{"compound": "bare Co(0001)", "system": "surface Co atom (bonded to 9 Co, and to C of the adsorbate; 0.1 Å above the adsorbate-free surface's top heavy atom; one of 3 alike) beside the adsorbed product of the step InMe3 → InMe2* + Me*, coverage 1.19 per nm²", "method": "r2SCAN ΔSCF on r2SCAN+rVV10 geometries", "remark": "its lab check passed, but had no case like this; the product may have lower forms; about the mean of a spin-split line", "ΔBE(Co 2p3/2) vs. the substrate peak [eV]": -0.06, "initial-state contribution to the Co 2p3/2 core-level shift relative to the substrate peak [eV]": -0.11, "Co 2p3/2 XPS shift due to final-state effects, measured from the substrate's own peak [eV]": 0.05}